compound & space group & system & theory & result \\
\hline
monoclinic Cu$_4$Zr$_2$Se$_3$S$_3$ & Cm & -3% isotropic strain within the (001) plane & r2SCAN meta-GGA & strain-induced change in total energy 13.28 meV atom⁻¹; avg. in-plane stress (+ = tension) -3.672 GPa \\
trigonal TaV$_5$ & P-3m1 & - & PET-MAD-S 1.6 (machine-learned potential) & cell volume per atom 14 A^3/atom \\
rhombohedral MgZn$_4$Se$_3$Te$_2$ & R3m & +2% isotropic strain within the (0001) plane & RS-DDH+SOC & calculated electronic band gap 1.3 eV \\
orthorhombic Si$_4$GeSn$_3$ & Pmm2 & - & rev-vdW-DF2 & cell volume per atom 26 A^3/atom \\